crystal & symmetry & system & theory & remark & result \\
\hline
near-interface V_O, monoclinic HfO2(001) on amorphous SiO2 & - & 6.0 Å into the amorphous SiO2 from interface 1, total charge 0, reaction: Si-Si + HCl → Si-Cl + H-Si & r2SCAN+rVV10 & one path at one site in one model; not checked against measurements & ETS − E(site⁰) − E(HCl, gas) 1.11 eV; final-state energy on the reaction path, measured from the unreacted neutral site and isolated HCl -0.82 eV \\
gaseous Cu(MeCp)2⁺ & - & triplet, cation of: bis(methylcyclopentadienyl)copper & ωB97M-V//ωB97X-D3(BJ) & a ground state's spin is unsure & ΔE_elec(singlet − triplet) 0.02 eV \\
reaction Al(N(CH3)2)3* → Al(N(CH3)2)2* + N(CH3)2* on Al/Cu-terminated θ-CuAl2(101) & - & - & rev-vdW-DF2 & - & TS Al···N distance (bond cleavage) 3.08 Å; absolute value of the transition-state imaginary frequency, frozen slab 112 cm^-1; net Bader charge on the adsorbate in the activated complex -0.41 e; zero-point energy contribution to the forward activation barrier -0.03 eV \\
In-Ga-Zn oxide (amorphous, 1:3:2 metal atomic ratio) & - & O atom (bonded to 2 Ga and 1 Zn; 3.62 Å from the defect) at an O vacancy holding one H (charge -1; as H on metal; the missing O was bonded to 2 Ga and 2 Zn; nearest metals Ga at 1.8 Å, Zn at 2.2 Å, Ga at 2.4 Å, Zn at 3.3 Å and Ga at 3.6 Å) & HSE06 on r2SCAN geometries & such values missed their lab check; a learned potential made the glass; metals trap two of the electrons, and in HSE06 such forms are almost never as stable as charge +1 & ¹⁷O quadrupolar coupling constant C_Q 4.60 MHz \\
WF6 on the (101) surface of α-cristobalite SiO2 carrying 4.9 Cl atoms per nm² & - & coverage 0.61 × 10¹⁴ cm⁻², molecular state & ωB97M-V//r2SCAN+rVV10 & not checked against measurements & binding energy to the surface (negative if bound) -0.30 eV \\
Cu & Fm-3m, #225 & one-dimensional strain normal to (111), laterally clamped & r²SCAN & past the first instability in r2SCAN & true tensile stress at 15% strain 22.9 GPa \\
gas-phase dissociation Mo(CO)4(py)⁺ → Mo(CO)3(py) + CO⁺ & - & py: pyridine & ωB97M-V//ωB97X-D3(BJ) & not checked against measurements; far from the other functionals & 0 K dissociation energy 8.92 eV \\
Cl-terminated Si0.5Ge0.5(100)-(2×1) surface with one Cl per dimer atom & - & etch step (*Ge)2(*GeCl)SiCl + Cl(g) → (*Ge)(*GeCl)SiCl2 + *Ge• (Cl• breaking the Si-Ge back bond, from the Si side), Si site with initial d(Si–Cl) = 2.04 Å and d(Si–Ge) = 2.38, 2.39, 2.46 Å, 1.22 nm² supercell & rev-vdW-DF2//r2SCAN+rVV10 & not checked against measurements; a structure isn't fully relaxed; its electronic state is in doubt; one random arrangement of the alloy; without the halogen atom's spin-orbit coupling & energy change from the separated reactants to the product -1.86 eV \\
Co(acac)3 adsorbed on Co/Si-terminated CoSi(100) precovered with 1.9 N(CH3)2 per nm² & - & 1.56 nm² cell, acac: acetylacetonate & rev-vdW-DF2 & - & d_min(C–Co), adsorbate C to surface Co 2.06 Å; d_min(O–Si), adsorbate O to surface Si 1.79 Å; d_min(O–Co), adsorbate O to surface Co 2.04 Å; largest C-C bond length inside the adsorbate 1.51 Å; r_max(Co–O), adsorbate-internal bonds 1.93 Å; r_max(C–O), adsorbate-internal bonds 1.43 Å \\
transition state of the gas-phase reaction Hf(CH3)2Cp2 + HOSiH2OSiH2OH → Hf(OSiH2OSiH2OH)(CH3)2Cp + CpH & - & singlet path, step 1 of 2; path: direct proton transfer from the second OH; second reactant: a molecular model of a pair of neighbouring silanols; surface modeled: silica & ωB97X-D3(BJ) & - & r_Hf–C (bond cleaved in the reaction) 3.07 Å; MBO of the Hf–C bond that breaks in the reaction 0.50; H-O distance (shorter bond that the reaction breaks) 0.98 Å; H-O Mayer bond order (shorter bond that the reaction breaks) 0.82; H-O distance (longer bond that the reaction breaks) 1.23 Å; H-O Mayer bond order (longer bond that the reaction breaks) 0.35 \\
clean GaP(110) & - & etch step CF3I(g) → CF2 (on 1 Ga) + F (on 1 Ga) + I (on 1 P) (CF3I breaking its C-I bond), A = 1.25 nm² per surface cell & transition-state theory on r2SCAN+rVV10 & not checked against measurements & log10 of the reaction rate per free site (s⁻¹) from the gas at 1 Torr and 25 °C -10.1; log10 of the reaction rate per free site (s⁻¹) from the gas at 1 Torr and 250 °C -5.0; log10 of the reaction rate per free site (s⁻¹) from the gas at 1 Torr and 600 °C -2.0; log10(k/s⁻¹) from the adsorbed state at 25 °C -8.7; log10(k/s⁻¹) from the adsorbed state at 250 °C 0.5; log10(k/s⁻¹) from the adsorbed state at 600 °C 5.5 \\
amorphous In-Ga-Zn oxide (In:Ga:Zn = 10:1:1) & - & Ga atom (neighbours O at 1.87, 1.91 and 1.93 Å; H at 1.55 Å; nearest metal In at 3.04 Å; 1.55 Å from the defect) at an O vacancy holding one H (charge -1; as H on metal; the missing O was bonded to 2 In and 1 Ga; nearest metals In at 1.6 Å, In at 2.1 Å, Ga at 2.4 Å, Zn at 3.6 Å and In at 3.9 Å) & HSE06 on r2SCAN geometries & such values missed their lab check; a learned potential made the glass; it may ionize in a larger cell; metals trap two of the electrons, and in HSE06 such forms are almost never as stable as charge +1 & ⁷¹Ga quadrupolar coupling constant C_Q 41.8 MHz; EFG asymmetry parameter η 0.56 \\
surface reaction CH2CH(CH)O_ads → CH2CHO_ads + CH_ads over Pt(111) & - & - & optB88-vdW//rev-vdW-DF2 & not checked against measurements & ΔrE for separately adsorbed species -1.21 eV \\
the gas-phase protolysis TaBr5 + CH3CH(CH3)OH → Ta(CH3CH(CH3)O)Br4 + HBr & - & - & r2SCAN-D4//ωB97X-D3(BJ) & the same calculation in ωB97M-V missed its lab check on activation energies & activation enthalpy ΔH‡ at 298 K for the singlet pathway from isolated reactants -24.4 kJ/mol \\
In-Ga-Zn oxide (amorphous, 2:3:1 metal atomic ratio) & - & O atom (neighbours Ga at 1.90 Å (which has 4 O), In at 2.11 Å (5 O), In at 2.25 Å (5 O), In at 2.29 Å (4 O); 2.61 Å from the defect) at an O vacancy with one H 3.4 Å away (charge 0; as H on metal; the missing O was bonded to 2 In and 2 Ga; the metals nearest to the vacant site are In at 2.2 Å, In at 2.3 Å, Zn at 2.4 Å, In at 2.7 Å and Ga at 3.2 Å) & LAK on r2SCAN geometries & not checked against measurements; a learned potential made the glass; this form is never the stable one in HSE06 & ¹⁷O isotropic hyperfine coupling constant -167 MHz; smallest-magnitude principal value of the ¹⁷O hyperfine tensor -155 MHz; intermediate-magnitude principal component of the oxygen-17 hyperfine interaction -157 MHz; oxygen-17 principal hyperfine parameter A of largest magnitude -188 MHz \\
an intermediate of the gas-phase ligand exchange Ti(CH3)3Br + Al(CH3)3 → Ti(CH3)4 + Al(CH3)2Br & - & singlet, with both the old and the new bonds, off the path & ωB97X-D3(BJ) & - & relative entropy at 298 K and 1 bar (vs. separated reactants) -202.5 J/(mol K); r_Ti–Al (extra reactant–reactant bond) 2.78 Å; Mayer bond order of the additional Ti–Al bond between the two reactants 0.17; r_Ti–C (extra reactant–reactant bond) 2.87 Å; Mayer bond order of the additional Ti–C bond between the two reactants 0.17; total Hirshfeld charge of the reactant 1 fragment -0.01 e \\
HfO2(-111) (monoclinic, hydroxylated, 2.3 terminal OH nm⁻² + 2.3 bridging OH nm⁻²) & - & C atom (in C13H17HfO; bonded to 3 H and C; one of 2 alike) of the adsorbed product of the step O-H* + Hf(MeCp)2Me(OMe) → O-Hf(MeCp)2(OMe)* + CH4, adsorption density 0.76 nm⁻² & r2SCAN ΔSCF on r2SCAN+rVV10 geometries & not checked against measurements; the product may have lower forms & core-level C 1s binding-energy shift (relative to C bonded to 3 H and C in gaseous Hf(MeCp)2Me(OMe)) -0.24 eV \\
gas-phase addition Ta((CH3)3CN)(N(CH3)2)3 + BCl3 → Ta(BCl2NC(CH3)3)(N(CH3)2)3Cl & - & - & ωB97X-D3(BJ) & a species has a lower, rearranged form & boron–chlorine distance across the broken bond in the product 3.58 Å; MBO of the broken B–Cl bond in the product 0.00; interatomic distance R(Ta-Cl) of the newly created bond in the product 2.44 Å; Mayer bond order between the newly bonded Ta and Cl atoms in the product 0.96; interatomic distance R(B-N) of the newly created bond in the product 1.36 Å; Mayer bond order between the newly bonded B and N atoms in the product 1.61 \\
bimolecular gas-phase exchange IrCl(CO)3 + SiH2I2 → IrI(CO)3 + SiH2ClI & - & - & ωB97M-V//ωB97X-D3(BJ) & not checked against measurements & enthalpy of reaction at 298 K -49.1 kJ/mol; Gibbs free energy of the products relative to the reactants at 100 °C and 1 bar -49.8 kJ/mol; Gibbs free energy of the products relative to the reactants at 200 °C and 1 bar -50.0 kJ/mol; Gibbs free energy of the products relative to the reactants at 300 °C and 1 bar -50.2 kJ/mol; Gibbs free energy of the products relative to the reactants at 400 °C and 1 bar -50.3 kJ/mol \\
TiN(001)/a-SiO2/TiN(001) MIM structure with 1.7 added oxygen atoms per nm² & - & O atom (bonded to 1 Si at 1.62 Å, 1 Al at 1.82 Å and 1 Ti at 2.23 Å; bonded to the added Al; 2.2 Å into the amorphous SiO2 from the electrode's outer plane) at Al on N's site (2.0 Å into the amorphous SiO2 from the electrode's outer plane) in a stack & LAK ΔSCF on r2SCAN geometries & atoms' shifts narrowly missed their lab check; one small model of the interface; atoms move off their sites; the oxide's binding energies are probably too high & O 1s core-electron binding energy (CEBE) from the Fermi level, with one-line calibration to experiment 532.07 eV \\
antiparallel MgCl2 bilayer undergoing an interlayer translation from the AbC AcB to the AbC BaC registry & - & stacking listed bottom to top, anions in uppercase & rev-vdW-DF2 & not checked against measurements; this method probably binds layers somewhat too strongly & interlayer binding energy Eb 12.08 meV/Å²; sliding activation barrier Ea 9.33 meV per unit cell; area-normalised energy barrier to interlayer sliding 0.816 meV/Å² \\
CCC on Al/Ru-terminated RuAl(110) & - & - & rev-vdW-DF2 & - & net adsorbate charge (Bader partitioning of the electron density) -1.61 e; work-function difference between the surface with and without the adsorbate, one adsorbate per 1.01 nm² 0.20 eV; highest adsorbate normal-mode frequency (harmonic approximation) 1415 cm^-1 \\
zinc-blende BP & F-43m & interstitial Ta, charge +1, no free-carrier scattering, 1e20 defects/cm³ & r2SCAN + T-matrix and Boltzmann transport & this method missed its lab check on dopants that give free carriers & avg. phonon-defect scattering rate (ΔIFC only, f = 1.5 THz) 1.0 ns⁻¹; avg. phonon-defect scattering rate (ΔIFC only, f = 2 THz) 3.7 ns⁻¹; avg. phonon-defect scattering rate (ΔIFC only, f = 3 THz) 30 ns⁻¹; avg. phonon-defect scattering rate (ΔIFC only, f = 4 THz) 140 ns⁻¹; avg. phonon-defect scattering rate (ΔIFC only, f = 6 THz) 230 ns⁻¹; avg. phonon-defect scattering rate (ΔIFC only, f = 8 THz) 220 ns⁻¹ \\
amorphous HfO2/monolayer WS2 stack & - & Hf atom (bonded to 6 O at 2.00 to 2.43 Å and 1 Cl at 2.44 Å; bonded to the added Cl; 2.6 Å into the amorphous HfO2 from the interface) at an O dangling bond (backed by two Hf) with Cl in place of the O (charge 0; 1.0 Å into the amorphous HfO2 from the interface) in a stack & PBEsol ΔSCF on HSE06+D3(BJ) geometries & atoms' shifts narrowly missed their lab check; one small model of the interface; the frozen core made Hf's shifts 21% too large in test molecules & Hf 4f binding energy shift relative to the average inside the defect-free amorphous HfO2 -0.30 eV; Hf 4f initial-state shift with respect to the average binding energy in the interior of the amorphous HfO2 without the defect -0.25 eV; core-hole screening part of the hafnium 4f XPS peak shift from the mean position inside the defect-free amorphous HfO2 layer -0.05 eV \\
β-Ga2O3 & C2/m, #12 & Ni_Ga defect, octahedral Ga site, +1 charge state, phonon-carrier scattering neglected, defect concentration 1×10²⁰ cm⁻³, 300 K, RTA & PBEsol (partly with r2SCAN force constants) + T-matrix and Boltzmann transport & the same calculation in r2SCAN missed its lab check on dopants that give free carriers; the defect's scattering is probably a little low; the change in the bonds probably reaches beyond the atoms calculated & phonon frequency at 50% cumulative lattice thermal conductivity 2.1 THz; phonon mean free path at 50% cumulative thermal conductivity 78 nm \\
4H-SiC & P6_3mc, #186 & (H_i–O_i) defect complex, net spin moment: 1 μB for charge 0, 0 μB for charge -1, metastable defect configuration for charge 0 & HSE06 & one charge is never the lowest (negative U) & mass-weighted atomic displacement between the relaxed 0 and -1 charge states 0.78 amu^½ Å; max. atomic displacement, 0/-1 0.25 Å \\
amorphous GaZnO_x (Ga/Zn = 1/1) & - & Zn atom (bonded to 4 O; 2.35 Å from the defect) at interstitial H (charge -1; as H on metal; nearest metals Zn at 1.7 Å, Zn at 1.8 Å, Zn at 2.3 Å, Zn at 2.4 Å and Zn at 2.7 Å) & r²SCAN & such values missed their lab check; a learned potential made the glass; usually not the lowest form at this charge; includes a lasting rearrangement of the glass & C_Q(⁶⁷Zn) 25.5 MHz; EFG asymmetry parameter η 0.26 \\
zinc-blende InAs & F-43m & H on As's site, neutral, H relaxed off the site, like an interstitial beside a vacancy & HSE06 (partly with r2SCAN force constants) + T-matrix and Boltzmann transport & the same calculation in r2SCAN missed its lab check; from a small supercell, whose images affect the defect strongly & defect concentration giving ΔκL/κL,0 = −10% at room temperature 3e+18 cm⁻³; defect concentration giving ΔκL/κL,0 = −50% at room temperature 4.9e+19 cm⁻³ \\
the gas-phase ligand exchange Rh(EtCp)(cod) + AlH3 → RhH(cod) + AlH2(EtCp) & - & cod: 1,5-cyclooctadiene & transition-state theory with Eckart tunneling on PBE0-D3(BJ)//ωB97X-D3(BJ) & not checked against measurements; in ωB97M-V at 300 °C it's limited by the products' separation, so only an upper bound; one step's saddle wasn't found in DFT & log₁₀ of the rate coefficient in cm³ molecule⁻¹ s⁻¹ at 100 °C in the high-pressure limit -23.0; log₁₀ of the rate coefficient in cm³ molecule⁻¹ s⁻¹ at 200 °C in the high-pressure limit -19.4; log₁₀ of the rate coefficient in cm³ molecule⁻¹ s⁻¹ at 300 °C in the high-pressure limit -17.1; log₁₀ of the rate coefficient in cm³ molecule⁻¹ s⁻¹ at 400 °C in the high-pressure limit -15.5 \\
amorphous InGaO_x (In/Ga = 1/1) & - & O atom (bonded to 1 In and 2 Ga; 2.48 Å from the defect) at an O vacancy (charge 0; the missing O was bonded to 3 In and 1 Ga; nearest metals In at 1.7 Å, Ga at 1.8 Å, In at 2.2 Å, In at 2.6 Å and Ga at 3.0 Å) & LAK on r2SCAN geometries & such values missed their lab check; a learned potential made the glass & ¹⁷O quadrupolar coupling constant C_Q 5.27 MHz \\
amorphous In-Ga-Zn oxide (In:Ga:Zn = 1:2:1) & - & O atom (bonded to 1 In and 2 Ga; 2.82 Å from the defect) at an O vacancy holding one H (charge -1; as H on metal; the missing O was bonded to 1 In, 1 Ga and 1 Zn; nearest metals Zn at 1.7 Å, Ga at 1.9 Å, In at 2.6 Å, Ga at 3.0 Å and Ga at 3.4 Å) & r²SCAN & such values missed their lab check; a learned potential made the glass; it may ionize in a larger cell; metals trap two of the electrons, and in HSE06 such forms are almost never as stable as charge +1 & ¹⁷O quadrupolar coupling constant C_Q 5.31 MHz; EFG asymmetry parameter η 0.51 \\
N1 Ta2 & P-31m, #162 & Ca_Ta defect, element-rich limits at μi = μi(pure element) or where a vacancy formation energy reaches zero, other compounds neglected & PBEsol on r2SCAN geometries & not checked against measurements & solution energy of Ca under Ta-rich conditions, relative to bulk Ca 1.47 eV; solution energy of Ca under N-rich conditions, relative to bulk Ca -0.11 eV \\